Simulation summary

Sc4Ge3 (I-43d, cubic), substitutional In impurity at the Ge site (In_Ge), 1 in 12
functional: LDA
remark: doubtful: the average over energy may be far from the value at the Fermi level itself, and can even change the other way
electronic DOS in a window of about ±0.4 eV centered on the Fermi energy: 0.501 states/eV per atom

Mg14CuAl (P-6m2, hexagonal), neutral antisite Al on the Mg sublattice (Al_Mg) (next to 12 Mg), 48-atom cell
functional: r2SCAN
electronic DOS in a window of about ±0.4 eV centered on the Fermi energy: 0.335 states/eV per atom